Simulation summary

Calculations on V₅Co₂Ir in P4̄m2 with r²SCAN yield a volume of 12.5 Å³ per atom. Calculations on La₂Co₂O₅ in Pmc2₁ with r²SCAN yield a formation energy of -2.51 eV per atom.